BrCGd2 in P63/mmc, #194 by DFT (r2SCAN) → formation energy from the elements -1.12 eV/atom